Simulation summary

compound, space group, system, theory, mean density of states in a window of roughly ±0.4 eV centred on EF [states/eV per atom]
B20 AlPt, P213, "Mg incorporated on the Al sublattice, 6.25% Mg doping", r2SCAN+SOC, 0.260
V2Nb3N5, P-6m2, "O incorporated on the N sublattice (next to 3 Nb and 3 V), 1 of 20 replaced", rMS-RPBEl, 0.145
β-MoB2, R-3m, -, r²SCAN, 0.285
Ir2RuY4, R-3m, "neutral antisite Y on the Ir sublattice, 28-atom simulation cell", r2SCAN+D3(BJ), 0.555